{"formula": "GaSb co-doped with 10^20.7 cm⁻³ Zn and 10^19.7 cm⁻³ Te and grown at 700 °C with an anion share of 0.78", "xc": "HSE (33% exact exchange) with Kumagai-Oba correction", "acceptor level above the valence band maximum [eV]": 0.0106}
{"formula": "GaP, doped with 10^19.3 cm⁻³ Be, grown at 1000 °C with anion share 0.5", "xc": "HSE (33% exact exchange) with charged-cell correction", "acceptor level above the valence band maximum [eV]": 0.0392}